Calculations on the reaction Sn-O + NH3 → Sn-NH2 + H-O of one molecule with one Sn-O bond in ZnSnO3 with an amorphous structure (average of 3 typical bonds) with r2SCAN on r2SCAN+rVV10 geometries (remark: the same calculation in r2SCAN+rVV10 missed its lab check on reaction energies; a learned potential made the glass; the search is unsure in glasses with a metal; at some sites the attacked bond doesn't fully break; at some sites the energy may include a settling of the glass; at some sites it includes a lasting rearrangement of the glass) yield an E(product) − E(empty glass) − E(free molecule) of 1.82 eV.

Calculations on the etch step (*O)SiF3 + CH2F2(g) → *OCH2F + SiF4(g) (CH2F2 breaking the last Si-O back bond; once the site has reacted with 1 HF) on hydroxylated (0001) surface of α-quartz SiO2 with 9.7 geminal Si-OH groups per nm² (A_cell = 1.44 nm²) with r2SCAN+rVV10 (remark: not checked against measurements) yield a net energy change from isolated reactants to isolated products of 0.13 eV.

Calculations on the etch step (*P)2(*PF)InF → the surface without it + InF(g) (InF leaving; once the site has reacted with 1 F2) on clean InP(110) surface (1.47 nm² slab cell) with rev-vdW-DF2//r2SCAN+rVV10 (remark: not checked against measurements) yield an energy change of reaction through to fully separated products of 1.99 eV.

With RPBE//rev-vdW-DF2, we obtain for the reaction N(CH3)2* → CH3NCH2* + H* on Pt(111) (remark: not checked against measurements) a ΔE_rxn (species adsorbed separately) of -0.33 eV.

With RPBE//r2SCAN+rVV10, we obtain for the reaction O-H* + SiH3(NiPr2) → O-SiH3* + HNiPr2 (first ligand exchange) on GaN(0001) with 0.75 ML OH and 0.25 ML H2O on the uppermost Ga atoms (ML per top Ga) (in-plane supercell area 1.05 nm²) (remark: not checked against measurements; other bonds change too; the polar slab has an unscreened field) an E(separated products) − E(separated reactants) of -0.35 eV, an energy change from separated reactants to products still adsorbed on the surface of 0.12 eV and a product desorption energy of -0.48 eV.

With HSE06-D3(BJ)//r2SCAN+rVV10 with a CCSD(T) cluster correction, we obtain for the etch step (*Si)2SiI2 + I(g) → (*Si)SiI3 + *Si• (I• breaking the Si-Si back bond; once the site has reacted with 1 HI) on Si(100)-(2×1):H with one H on each dimer atom (1.18 nm² slab cell) (remark: not checked against measurements; its electronic state is in doubt; without the halogen atom's spin-orbit coupling) a product energy with respect to the separated reactants of -0.60 eV.

Calculations on the reaction AlClI3* → AlI3* + Cl* on Al/Cu-terminated η2-CuAl(001) (axes b < c < a) with rev-vdW-DF2 (remark: this method puts whole depositions too far uphill) yield a ΔE_rxn (species adsorbed separately) of -0.05 eV.

Calculations on the reaction CH3* → CH2* + H* (decomposition of an adsorbed fragment; the group's H moves to a surface As atom that is bonded to its site, and its C atom bonds to a surface In atom that is two bonds from its site) at two bonded surface atoms (In-CH3 and As-H) on otherwise uncovered (110) surface of InAs (in-plane supercell area 1.57 nm²) with rev-vdW-DF2//r2SCAN+rVV10 (remark: not checked against measurements) yield a reaction energy of 1.77 eV.

Calculations on the reaction SiCl4 → SiCl3* + Cl* (dissociative adsorption) on pristine W(110) surface (in-plane supercell area 1.13 nm²) with r2SCAN+rVV10 (remark: not checked against measurements; other bonds change too) yield an E_rxn (product vs. separated reactants) of -3.79 eV.

With RPBE//r2SCAN+rVV10, we obtain for the etch step *GaCl2 + Cl2(g) → *GaCl2-Cl + Cl (on 1 P), where Cl is shared with Ga (Cl2 splitting its Cl-Cl bond; once the site has reacted with 2 Cl2) on pristine GaP(110) (A_cell = 1.25 nm²) (remark: not checked against measurements) an energy of reaction (infinitely separated reactants to product) of -2.24 eV.

With rev-vdW-DF2//r2SCAN+rVV10, we obtain for the reaction GeH4(g) → GeH3* + H* (dissociative adsorption) at two neighbouring top atoms (bare Si and bare Si) on 4H-SiC(0001) with all other sites capped by H (in-plane supercell area 0.98 nm²) (remark: not checked against measurements; its electronic state is in doubt) a reaction energy relative to the separated reactants, product at the best site found of -3.18 eV.

Calculations on the surface step Zr(C2H5)Br3* → ZrBr3* + C2H5* on Al-terminated ZrAl3(110) with the D0₂₃ structure with rev-vdW-DF2 (remark: this method puts whole depositions too far uphill) yield a ΔE_rxn (species adsorbed separately) of 0.38 eV.

Calculations on the etch step (*N)2(*NH)SiF + HF(g) + H2O(g) → (*N)2SiF2···*NH2 + H2O(g) (HF adding across the Si-N back bond (to *NH), with H2O as the proton's relay; biaxially strained by -2%) on β-Si3N4(0001) surface with 6.0 NH2 groups and 6.0 NH groups per nm² (A_cell = 1.44 nm²) with HSE06-D3(BJ)//r2SCAN+rVV10 (remark: not checked against measurements; other bonds change too) yield a net energy change from isolated reactants to isolated products of 0.31 eV, a relative energy of the adsorbed product state (separated reactants = 0) of -0.12 eV and a desorption energy of the gas-phase product of 0.44 eV.

With HSE06-D3(BJ)//r2SCAN+rVV10, we obtain for the reaction O-H* + InCp → O-In* + CpH (first ligand exchange) on amorphous InGaZnO4 with a surface OH density of 6.9 nm⁻² (A_cell = 1.16 nm²) (remark: not checked against measurements; one patch of a glass that a learned potential made) a net energy change from isolated reactants to isolated products of -0.25 eV, a relative energy of the adsorbed product state before desorption (separated reactants = 0) of -0.80 eV and a gaseous product desorption energy of 0.56 eV.

Calculations on the reaction Zr-O + CH3OH → Zr-OCH3 + H-O of one molecule with one Zr-O bond in ZrO2 with an amorphous structure (bond length 2.18 Å, site chosen for a low product, attacked atom Zr (6 O), leaving atom O (4 Zr, at 100°, 103° and 106° to the bond)) with r2SCAN+rVV10 (remark: this method missed its lab check on reaction energies; a learned potential made the glass; other bonds change too; the search is unsure in glasses with a metal; the attacked bond doesn't fully break) yield an E(product) − E(empty glass) − E(free molecule) of -0.40 eV.

Calculations on the reaction Si-O + NH3 → Si-NH2 + H-O of one molecule with one Si-O bond in HfSiO4 with an amorphous structure (at a representative 1.59 Å Si–O bond, attacked Si coordinated by 4 O, leaving O by 1 Si and 1 Hf, Si–O–Hf angle 157°) with r2SCAN+rVV10 (remark: this method missed its lab check on reaction energies; a learned potential made the glass; other bonds change too; the search is unsure in glasses with a metal; the attacked bond doesn't fully break) yield an E(product) − E(empty glass) − E(free molecule) of 0.40 eV.

With r2SCAN+rVV10//rev-vdW-DF2, we obtain for the reaction SiH3F* → SiH3* + F* on Si/Ti-terminated Ti5Si3(0001) (remark: not checked against measurements; run without spin, with rev-vdW-DF2's change with spin added; the program warned about an electronic state) a ΔE_rxn (species adsorbed separately) of -1.09 eV.

Calculations on the Al(CH3)2–H bond-breaking step AlH(CH3)2* → Al(CH3)2* + H* on Al-terminated RuAl(100) with 11.2 CO nm⁻² preadsorbed (slab cell with a surface area of 1.07 nm²) with RPBE//rev-vdW-DF2 (remark: this method puts whole depositions too far uphill; an adsorbed state may be short-lived; the layer rearranges into a higher form than its reference, and a lower one may exist) yield a ΔE_rxn (species adsorbed separately) of 2.14 eV.

With r2SCAN+rVV10//rev-vdW-DF2, we obtain for the reaction CH3OH* → CH3* + OH* on Ru(0001) precovered with 1.3 dmbd per nm² (1.59 nm² cell, dmbd: 2,3-dimethylbutadiene) (remark: not checked against measurements) a ΔE_rxn (species adsorbed separately) of -0.98 eV.

With rev-vdW-DF2, we obtain for SiI2CH3* dissociation into CH3* + SiI2* on the silicon-terminated (210) surface of HfSi (b < c < a setting) (remark: not checked against measurements) a ΔE_rxn (species adsorbed separately) of 0.67 eV.

With RPBE//rev-vdW-DF2, we obtain for the reaction Mo(HN(CH3)2)(N(CH3)2)3N* → Mo(N(CH3)2)3N* + HN(CH3)2* on Mo/N-terminated β-Mo2N(001) (remark: this method puts whole depositions too far uphill) a ΔE_rxn (species adsorbed separately) of -2.33 eV.

Calculations on the reaction Al-O + HCl → Al-Cl + H-O of one molecule with one Al-O bond in amorphous Al2SiO5 (lowest found in a search over such bonds) with rev-vdW-DF2 on r2SCAN+rVV10 geometries (remark: the same calculation in r2SCAN+rVV10 missed its lab check on reaction energies; a learned potential made the glass; the search is unsure in glasses with a metal; the attacked bond doesn't fully break) yield an E(product) − E(empty glass) − E(free molecule) of -0.94 eV.

With r2SCAN on r2SCAN+rVV10 geometries, we obtain for the reaction Al-O + HCl → Al-Cl + H-O of one molecule with one Al-O bond in Al3O3N with an amorphous structure (lowest located in a site search for this bond type) (remark: the same calculation in r2SCAN+rVV10 missed its lab check on reaction energies; a learned potential made the glass; the search is unsure in glasses with a metal; the attacked bond doesn't fully break) an E(product) − E(empty glass) − E(free molecule) of 0.46 eV.

With optB88-vdW//rev-vdW-DF2, we obtain for the reaction cyclo[C(CHCH)CHCHCHCH]* → CHCHCHCHCCHCH* on Ni/Si-terminated NiSi(010) (axes b < a < c) (remark: not checked against measurements) a ΔE_rxn (species adsorbed separately) of -0.01 eV.